Task: estimate the r2SCAN+rVV10 result for one Kr atom in amorphous LaAlO3 (at one cell's lowest site, centred 1.92 Å from the nearest atom of the undisturbed glass, closest contact Kr to O 2.87 Å, at rest) (remark: a learned potential made the glass; bonds of the glass change).
Answer: net charge on the Kr atom by Bader partitioning 0.00 e, largest single-atom displacement of the glass network 1.76 Å, glass deformation energy E_def 0.93 eV and residual strain energy after gas removal 0.73 eV

Q: What does r2SCAN+rVV10 give for one Kr atom in a-MgAl2O4 (at one cell's bottleneck, in a ring of 4 Al, 2 Mg and 6 O atoms, centred 1.55 Å from the nearest atom of the undisturbed glass, closest contact Kr to Al 2.59 Å, at the transition state) (remark: a learned potential made the glass; bonds of the glass change; a lower path may be missing)?
A: The net charge on the Kr atom by Bader partitioning is -0.05 e, the largest single-atom displacement of the glass network is 1.21 Å, the glass deformation energy E_def is 3.40 eV and the residual strain energy after gas removal is 0.04 eV.

Task: estimate the r2SCAN+rVV10 result for one Kr atom in a-La2Si2O7 (at one cell's bottleneck, in a ring of 5 La and 5 O atoms, centred 1.63 Å from the nearest atom of the undisturbed glass, closest contact Kr to O 2.67 Å, at the transition state) (remark: a learned potential made the glass; bonds of the glass change; a lower path may be missing; the top is approximate, as no saddle converged).
Answer: net charge on the Kr atom by Bader partitioning 0.02 e, largest single-atom displacement of the glass network 1.51 Å and glass deformation energy E_def 2.51 eV